Task: estimate the DFT (PBEsol) result for FeOF (iron oxyfluoride) (#31).
Answer: atomic volume 11 Å3/atom

Task: estimate the DFT (PBEsol) result for ordered CdS0.6Se0.4 (#160) ((0001) plane strained biaxially by +2%).
Answer: lowest zone-center optical phonon frequency (negative if imaginary) 25.95 1/cm

Task: estimate the r2SCAN meta-GGA result for YNbO4 (P21).
Answer: average electron effective mass 1.55 m_0

Q: What does DFT (PBEsol) give for Ge5Si4Zr (#119)?
A: The crystal density is 4.174 g/cm^3, the mean nearest-neighbour distance is 2.422 angstrom, the lattice parameter along the a axis is 3.923 angstrom, the lattice parameter c is 29.30 angstrom and the average Zr-site bond length (4 nearest neighbors) is 2.654 angstrom.